Within DFT (r2SCAN), Zn2BiS (space group R-3m) is found to have a calculated Eg of 0.00 eV.
In4Ga2P5As (space group P3m1, #156) was studied in SCAN0, where its calculated Eg equals 1.74 eV.
Within HSE12s, Ge3Si5 (space group R3m, #160) (-0.8% uniaxial strain parallel to [0001]) is found to have a calculated Eg of 0.97 eV.
In4AlPSb4 (space group R3m, #160) was studied in hybrid DFT (HSE06), where its calculated Eg equals 0.00 eV.
Within hybrid DFT (HSE06), Mg2HgZnTe4 (magnesium mercury zinc telluride) (space group Pmm2, #25) (ε_biax = +1.6% in the (100) plane) is found to have a calculated Eg of 1.63 eV.
Within HISS, intermetallic PtRh (space group P-6m2, #187) is found to have a calculated Eg of 0.00 eV.
Ti4Pt4Pb3Si (titanium platinum lead silicide) (space group Pmm2, #25) was studied in LC-ωPBE, where its calculated Eg equals 5.09 eV.
Within DFT (LDA), Ga3BP4 (space group P-4m2, #115) (ε_biax = +2.25% in the (001) plane) is found to have a calculated Eg of 0.45 eV.
Zn2Sn2As3Sb (space group C2) (-2.4% biaxial strain in the (001) plane, other dimensions held) was studied in SG4, where its calculated Eg equals 0.00 eV.
Sr3CaZn2 (space group P4/mmm) was studied in DFT-PBEsol, where its calculated Eg equals 0.00 eV.
orthorhombic InS was studied in DFT-PBEsol, where its calculated Eg equals 0.82 eV. Experimentally, InS (Pnnm) has a band gap of 1.9 eV (orthorhombic).
intermetallic InZn (space group Pmmn, #59) (using the InSn cell parameters) was studied in hybrid DFT (HSE06), where its calculated Eg equals 0.00 eV.